Simulation summary

Calculations on thermal ALD of molybdenum on Mo(110) with MoF<sub>6</sub> as the precursor, followed by NH<sub>3</sub> and then H<sub>2</sub> (doses: 10 Pa for 2 s then 100 Pa for 10 s then 100 Pa for 10 s, with 5 s purges) with a mean-field microkinetic model on r²SCAN+rVV10//rev-vdW-DF2 (worse than guessing on published processes) (remark: this model missed its lab check; no growth of Mo, with solid MoN favoured; that may be false, as this functional puts deposition too far uphill) yield a net growth per cycle (GPC) of Mo at 100 °C of 0.00 atoms/nm² and a net growth per cycle (GPC) of Mo at 200 °C of 0.00 atoms/nm².